First-principles data

InSb(P2O7)2(001) surface (#33), top layer 2 O, then O, from the bulk band edges by DFT-r2SCAN => ionization energy 10.13 eV